Computed values

compound  symmetry  theory  result
ordered Sr$_{0.5}$Ca$_{0.5}$NiAs  P$\bar{3}$m1  r²SCAN  mean Bader charge on strontium atoms 1.39 e; mean Bader charge on calcium atoms 1.43 e; mean Bader charge on nickel atoms -0.32 e; mean Bader charge on arsenic atoms -1.09 e
As$_2$Pd$_7$Zr  I4/mmm  r²SCAN  mean Bader charge on zirconium atoms 1.85 e; mean Bader charge on palladium atoms -0.29 e; mean Bader charge on arsenic atoms 0.09 e
Mo$_3$S$_4$  P$\bar{1}$  r²SCAN  mean Bader charge on molybdenum atoms 1.16 e; mean Bader charge on sulfur atoms -0.87 e
Ag$_2$BaGa  P6$_3$/mmc  r²SCAN  mean Bader charge on barium atoms 1.26 e; mean Bader charge on silver atoms -0.55 e; mean Bader charge on gallium atoms -0.17 e
Ca$_2$Sr  P4/nmm  r²SCAN  mean Bader charge on strontium atoms 0.47 e; mean Bader charge on calcium atoms -0.23 e
Al$_4$Se$_7$Sn  Pmn2$_1$  r2SCAN+rVV10  mean Bader charge on aluminum atoms 2.22 e; mean Bader charge on tin atoms 0.97 e; mean Bader charge on selenium atoms -1.41 e
TiRh5Si  P4/mmm  r²SCAN  mean Bader charge on titanium atoms 1.56 e; mean Bader charge on rhodium atoms -0.51 e; mean Bader charge on silicon atoms 0.98 e
Sr2AuIn  P21/m  r²SCAN  mean Bader charge on strontium atoms 1.33 e; mean Bader charge on gold atoms -1.55 e; mean Bader charge on indium atoms -1.10 e